Computed values

| Crystal | Method | Decimal logarithm of the solubility in atoms per cubic centimetre | Supersaturation of the dopant [eV] |
|---|---|---|---|
| cadmium-doped InSe containing 20 mol% GaSe, with a dopant concentration of 10^17.6 cm⁻³, grown at 650 °C and anion share 0.72 | VASP (PBEsol with hybrid band edges) | 18.30 | -0.232 |